Calculated properties

The F_C defect in 4H-silicon carbide (4H polytype, charge +2, spin 1/2, on the quasi-cubic site of C, about Cs symmetry, nucleus: Si with 4 C at 1.88 to 1.89 Å, 3.14 Å from the atom with the most spin) was studied in r²SCAN on HSE06 geometries (remark: this charge is never the stable one; the isotropic part lacks core polarization), where its ²⁹Si isotropic hf coupling (Axx + Ayy + Azz)/3 equals -106 MHz and its ²⁹Si dipolar hyperfine coupling T (A∥ = a_iso + 2T) equals -1.19 MHz.

Interstitial C next to interstitial F in diamond cubic Si in Fd-3m (charge 0, spin 1/2, about Cs symmetry, nucleus: Si with 4 Si at 2.34 to 2.36 Å, 3.32 Å from the atom with the most spin, mean of 2 alike) was studied in HSE06 (remark: sensitive to the k-mesh; the isotropic part lacks core polarization), where its ²⁹Si isotropic hf coupling (Axx + Ayy + Azz)/3 equals -28.2 MHz and its ²⁹Si dipolar hyperfine coupling T (A∥ = a_iso + 2T) equals -4.21 MHz.

Within HSE06, F_O-F_i in alpha-quartz silica (charge -1, spin 1/2, about C1 symmetry, nucleus: Si with 3 O at 1.63 to 1.65 Å, with the most spin) (remark: this charge is never the stable one; the isotropic part lacks core polarization) is found to have a ²⁹Si isotropic hf coupling (Axx + Ayy + Azz)/3 of -1252 MHz and a ²⁹Si dipolar hyperfine coupling T (A∥ = a_iso + 2T) of -54.1 MHz.

Within PBEsol on HSE06 geometries, P_Si-V_N in β-silicon nitride (charge -1, spin 1/2, on the N site with 3 Si at a mean 1.74 Å, about C1 symmetry, nucleus: Si with 4 N at 1.72 to 1.74 Å, 5.4 Å from the atom with the most spin) (remark: this charge is never the stable one; the isotropic part lacks core polarization) is found to have a ²⁹Si isotropic hf coupling (Axx + Ayy + Azz)/3 of -34.3 MHz and a ²⁹Si dipolar hyperfine coupling T (A∥ = a_iso + 2T) of -1.59 MHz.